DFT results

At the transition-state theory on optB88-vdW//r²SCAN+rVV10 (no better than guessing on published processes) level, the initial uptake of MoF6 with no inhibitor on Cu2O(100) with 5.6 bridging OH per nm² (a model of copper's native oxide) versus amorphous Si3N4 with 4.3 NH2 and 4.3 NH per nm² (precursor pressure of 10 Pa) (remark: r2SCAN+rVV10 missed its lab check on sticking probabilities; first steps on ideal surfaces, not a film's selectivity; one patch of a glass that a learned potential made; the limits are for a further step that takes 1 s or no time; the slab has a lower form; this approach missed its lab check on selectivity) shows a lower limit of log10 of the uptake rate on oxidised Cu over that on Si3N4 at 550 °C of 1.4 and an upper limit of log10 of the uptake rate on oxidized Cu over that on Si3N4 at 550 °C of 2.4.